{"formula": "slab of Al0.25Ga0.75N with Si3N4-covered polar faces", "case": "Si atom (bonded to 3 N at 1.72 to 1.82 Å; 1.7 Å from the defect's centre; 0.8 Å into the amorphous Si3N4 from the interface at the N face (000-1) of Al0.25Ga0.75N) at an N vacancy (charge +1; 0.8 Å into the Al0.25Ga0.75N from the interface at the N face (000-1) of Al0.25Ga0.75N) in a stack", "xc": "HSE06 ΔSCF", "remark": "atoms' shifts narrowly missed their lab check; one small model of the interface; the frozen core made Si's shifts 12% too large in test molecules", "Si 2p CLS vs. mean BE inside defect-free a-Si3N4 [eV]": 0.21}
{"formula": "SiO2 on 4H-SiC(11-20)", "case": "Si atom (bonded to 1 N at 1.76 Å, 1 O at 1.79 Å and 2 C at 1.80 to 1.82 Å; bonded to the added N; 0.9 Å into the 4H-SiC from the interface) at N on C's site with added H (charge +2; 0.5 Å into the 4H-SiC from the interface) in a stack", "xc": "r2SCAN ΔSCF on HSE06 geometries", "remark": "atoms' shifts narrowly missed their lab check; one small model of the interface; the frozen core made Si's shifts 12% too large in test molecules", "E_B(Si 2p, with defect) − E_B(Si 2p, same atom without defect) [eV]": 2.46}
{"formula": "SiO2 on the Si3N4 substrate", "case": "Si atom (bonded to 4 N at 1.71 to 1.84 Å; 3.1 Å from the defect's centre; 6.9 Å into the amorphous Si3N4 from the other interface) at an N vacancy (charge -2; spin moment 1 μB; 4.6 Å into the amorphous Si3N4 from the interface) in a stack", "xc": "r2SCAN ΔSCF on HSE06 geometries", "remark": "atoms' shifts narrowly missed their lab check; one small model of the interface; the mean of any spin-split line; atoms move off their sites; the frozen core made Si's shifts 12% too large in test molecules", "Si 2p CLS vs. mean BE inside defect-free a-Si3N4 [eV]": -0.76}
{"formula": "HfO2/SiO2 on strained Si0.75Ge0.25(001) lattice-matched in plane to Si", "case": "Si atom (bonded to 1 O at 1.67 Å, 1 C at 1.86 Å, 1 Si at 2.32 Å and 1 Ge at 2.33 Å; bonded to the added C; 0.7 Å into the Si0.75Ge0.25 from the Si0.75Ge0.25/SiO2 interface at the channel's upper face) at a Si dangling bond (backed by one Ge, one O and one Si) with added CH3 (charge 0; 0.2 Å into the amorphous SiO2 from the Si0.75Ge0.25/SiO2 interface at the channel's upper face) in a stack", "xc": "PBEsol ΔSCF on HSE06 geometries", "remark": "atoms' shifts narrowly missed their lab check; one small model of the interface; the alloy is an ordered stand-in; the frozen core made Si's shifts 12% too large in test molecules", "Si 2p XPS chemical shift relative to the average binding energy inside defect-free Si0.75Ge0.25 [eV]": 0.81, "Si 2p ΔBE (initial-state part, ref. mean BE inside Si0.75Ge0.25 without the defect) [eV]": 0.23, "final-state shift ΔE_fin(Si 2p) relative to the defect-free Si0.75Ge0.25 interior mean [eV]": 0.58}